Computed values

formula & functional & atomic volume [A^3/atom] \\
\hline
gallium antimonide (GaSb) & MACE-MPA-0 (machine-learned potential) & 29.8 \\